ordered Hf$_{0.5}$Zr$_{0.5}$O$_2$ in Pc, Si$_\text{Hf}$–Ta$_\text{Hf}$ pair, polar orthorhombic phase, Hf and Zr in alternate (001) planes, charge 0, spin 1/2, about C1 symmetry, nucleus: Zr with 7 O at 2.06 to 2.26 Å, 3.35 Å from the atom with the most spin by hybrid DFT (HSE06) (remark: hardly checked against measurements for such a metal; this charge is never the stable one; the isotropic part lacks core polarization) -> ⁹¹Zr anisotropic hyperfine coupling constant b (A∥ = a + 2b) -0.77 MHz
monoclinic zirconium(IV) oxide, Hf$_\text{Zr}$–Y$_\text{Zr}$ pair, charge +1, spin 1, about C1 symmetry, nucleus: Zr with 7 O at 2.09 to 2.18 Å, 2.18 Å from the atom with the most spin by PBEsol on HSE06 geometries (remark: the isotropic part lacks core polarization) -> ⁹¹Zr anisotropic hyperfine coupling constant b (A∥ = a + 2b) 0.19 MHz